Calculated properties

crystal; symmetry; case; theory; remark; ¹⁷⁷Hf HFC principal value A_ii (lowest in magnitude) [MHz]; ¹⁷⁷Hf principal hyperfine coupling constant (middle by magnitude) [MHz]; principal component of A(¹⁷⁷Hf) with the largest absolute value [MHz]
monoclinic HfO2; P21/c; complex formed by a hydrogen interstitial defect and a substitutional scandium impurity at the hafnium site, charge -1, spin 1/2, about C1 symmetry, nucleus: Hf with 7 O at 2.08 to 2.24 Å, 3.34 Å from the atom with the most spin; HSE06; "hardly checked against measurements for such a metal; this charge is never the stable one; the orbital term is left out, and may be large; the isotropic part lacks core polarization"; -4.54; -17.9; -18.4